DFT results

Formula	Space group	Functional	Bulk modulus [GPa]
rhombohedral Ca2Pd3In	R-3m	r2SCAN	88
CoMnSeO6	C2/c	r²SCAN+U	180